Calculated properties

Crystal  Space group  Theory  Remark  Result
tetragonal Ta2AuNiCu2In2  P-4m2, tetragonal  SevenNet-l3i5 (machine-learned potential)  doubtful: it relaxed to a cell whose proportions differ from the given one's by over 8%  bulk modulus 157 GPa
rhombohedral La2CdPtO6  R-3, rhombohedral  GGA-PBEsol  -  calculated band gap 1.82 eV